Computed values

BEEF-vdW run on Ti2SeS (space group Imma) (remark: doubtful: it relaxed to a cell whose proportions differ from the given one's by over 8%) finished: average DOS within approximately ±0.2 eV of the Fermi level = 0.747 states/eV per atom
MACE-MPA-0 (machine-learned potential) run on Hf2MoAg (space group P4/mmm) finished: atomic volume = 19.2 Å^3/atom